Simulation summary

With r2SCAN meta-GGA, we obtain for WMoB (tungsten molybdenum boride) (Fmmm) a W-5d N(EF) per eV per W atom of 0.75, a Mo-4d N(EF) per eV per Mo atom of 0.88 and a B-2p N(EF) per eV per B atom of 0.099.

With r2SCAN meta-GGA, we obtain for Ti3Nb3Ge2 (titanium niobium germanide) (R32) a Ti-3d N(EF) per eV per Ti atom of 1.32, a Nb-4d N(EF) per eV per Nb atom of 1.32, a Ge-4s N(EF) per eV per Ge atom of 0.026 and a Ge-4p N(EF) per eV per Ge atom of 0.28.

With r2SCAN meta-GGA, we obtain for the Cr-Cu-Al compound CrCuAl2 (P4/mmm) a Cr-3d N(EF) per eV per Cr atom of 1.06, a Cu-3d N(EF) per eV per Cu atom of 0.12 and an Al-3p N(EF) per eV per Al atom of 0.21.

Calculations on PbAl3(BO3)4 (R32) with r2SCAN meta-GGA yield a Pb-6s N(EF) per eV per Pb atom of 0.70, a Pb-6p N(EF) per eV per Pb atom of 0.007, an Al-3p N(EF) per eV per Al atom of 0.007, a B-2p N(EF) per eV per B atom of 0.007 and an O-2p N(EF) per eV per O atom of 0.11.

Calculations on Mg2Rh3Sn2 (R-3m) with r2SCAN meta-GGA yield a Rh-4d N(EF) per eV per Rh atom of 0.64, a Sn-5s N(EF) per eV per Sn atom of 0.065 and a Sn-5p N(EF) per eV per Sn atom of 0.51.

With r2SCAN meta-GGA, we obtain for the Pd-Ag-Ga compound Pd6AgGa (P4/mmm) a Pd-4d N(EF) per eV per Pd atom of 1.01, an Ag-4d N(EF) per eV per Ag atom of 0.11, a Ga-4s N(EF) per eV per Ga atom of 0.12 and a Ga-4p N(EF) per eV per Ga atom of 0.22.

With r2SCAN meta-GGA, we obtain for the Ba-Pd-Cu compound Ba2Pd2Cu (C2/c) a Ba-5d N(EF) per eV per Ba atom of 0.46, a Pd-4d N(EF) per eV per Pd atom of 0.11 and a Cu-3d N(EF) per eV per Cu atom of 0.064.

Calculations on YCu2P2 (yttrium copper phosphide) (P-3m1) with r2SCAN meta-GGA yield an Y-4d N(EF) per eV per Y atom of 0.31, a Cu-3d N(EF) per eV per Cu atom of 0.32 and a P-3p N(EF) per eV per P atom of 0.60.

With r2SCAN meta-GGA, we obtain for SrAg3S3 (strontium silver sulfide) (R-3) an Ag-4d N(EF) per eV per Ag atom of 0.48, a Sr-4d N(EF) per eV per Sr atom of 0.13 and a S-3p N(EF) per eV per S atom of 1.11.

With r2SCAN meta-GGA, we obtain for the La-Mg-Pd-In compound La3Mg3PdIn2 (P-62m) a La-5d N(EF) per eV per La atom of 1.34, a La-4f N(EF) per eV per La atom of 0.077, a Pd-4d N(EF) per eV per Pd atom of 0.11, an In-5s N(EF) per eV per In atom of 0.017 and an In-5p N(EF) per eV per In atom of 0.85.

Calculations on La2Mg12Pt7 (P-6) with r2SCAN meta-GGA yield a La-5d N(EF) per eV per La atom of 0.88, a La-4f N(EF) per eV per La atom of 0.081 and a Pt-5d N(EF) per eV per Pt atom of 0.14.

Calculations on LaPdGaAl2 (Imm2) with r2SCAN meta-GGA yield a La-5d N(EF) per eV per La atom of 0.78, a La-4f N(EF) per eV per La atom of 0.082, a Pd-4d N(EF) per eV per Pd atom of 0.17, a Ga-4s N(EF) per eV per Ga atom of 0.029, a Ga-4p N(EF) per eV per Ga atom of 0.38 and an Al-3p N(EF) per eV per Al atom of 0.30.

With r2SCAN meta-GGA, we obtain for LiZrP (lithium zirconium phosphide) (I4/mmm) a Zr-4d N(EF) per eV per Zr atom of 0.85 and a P-3p N(EF) per eV per P atom of 0.13.

With r2SCAN+rVV10, we obtain for SrCaLa2S4 (P2/m) a Sr-4d N(EF) per eV per Sr atom of 0.31, a Ca-3d N(EF) per eV per Ca atom of 0.24, a La-5d N(EF) per eV per La atom of 1.00, a La-4f N(EF) per eV per La atom of 0.15 and a S-3p N(EF) per eV per S atom of 0.064.

Calculations on PrNi2As2 (P4/nmm) with r2SCAN meta-GGA yield a Pr-5d N(EF) per eV per Pr atom of 0.29, a Ni-3d N(EF) per eV per Ni atom of 0.45, an As-4s N(EF) per eV per As atom of 0.021 and an As-4p N(EF) per eV per As atom of 0.21.

With r2SCAN meta-GGA, we obtain for the Ba-In compound Ba5In9 (Cmcm) a Ba-5d N(EF) per eV per Ba atom of 0.27, an In-5s N(EF) per eV per In atom of 0.021 and an In-5p N(EF) per eV per In atom of 0.23.

With r2SCAN meta-GGA, we obtain for the Ta-Mn-Pd compound TaMnPd14 (P4/mmm) a Ta-5d N(EF) per eV per Ta atom of 0.41, a Mn-3d N(EF) per eV per Mn atom of 0.16 and a Pd-4d N(EF) per eV per Pd atom of 0.73.

Calculations on PdRhO3 (Cmmm) with r2SCAN meta-GGA yield a Pd-4d N(EF) per eV per Pd atom of 0.44, a Rh-4d N(EF) per eV per Rh atom of 0.37 and an O-2p N(EF) per eV per O atom of 0.19.

Calculations on the Zr-Pd-Ag-In compound ZrPdAgIn (F-43m) with r2SCAN meta-GGA yield a Zr-4d N(EF) per eV per Zr atom of 0.85, a Pd-4d N(EF) per eV per Pd atom of 0.17, an Ag-4d N(EF) per eV per Ag atom of 0.077, an In-5s N(EF) per eV per In atom of 0.014 and an In-5p N(EF) per eV per In atom of 0.26.

Calculations on the Ba-Cu-Ga-Sn compound Ba2Cu3GaSn4 (P-4m2) with r2SCAN meta-GGA yield a Ba-5d N(EF) per eV per Ba atom of 0.35, a Cu-3d N(EF) per eV per Cu atom of 0.14, a Ga-4s N(EF) per eV per Ga atom of 0.056, a Ga-4p N(EF) per eV per Ga atom of 0.15, a Sn-5s N(EF) per eV per Sn atom of 0.050 and a Sn-5p N(EF) per eV per Sn atom of 0.49.

With r2SCAN meta-GGA, we obtain for the Co-Ni-Zn-Ga compound CoNiZnGa (F-43m) a Co-3d N(EF) per eV per Co atom of 0.39, a Ni-3d N(EF) per eV per Ni atom of 0.28, a Zn-3d N(EF) per eV per Zn atom of 0.014, a Ga-4s N(EF) per eV per Ga atom of 0.026 and a Ga-4p N(EF) per eV per Ga atom of 0.21.

With r2SCAN+rVV10, we obtain for LiSc2Te3 (Immm) a Sc-3d N(EF) per eV per Sc atom of 1.15, a Te-5s N(EF) per eV per Te atom of 0.002 and a Te-5p N(EF) per eV per Te atom of 0.064.

Calculations on the Ir-Cr-Al compound Ir2CrAl (P4/mmm) with r2SCAN meta-GGA yield an Ir-5d N(EF) per eV per Ir atom of 0.28, a Cr-3d N(EF) per eV per Cr atom of 0.45 and an Al-3p N(EF) per eV per Al atom of 0.10.

With r2SCAN meta-GGA, we obtain for TaIr2Ge2 (tantalum iridium germanide) (Pnnm) a Ta-5d N(EF) per eV per Ta atom of 0.91, an Ir-5d N(EF) per eV per Ir atom of 0.38, a Ge-4s N(EF) per eV per Ge atom of 0.018 and a Ge-4p N(EF) per eV per Ge atom of 0.12.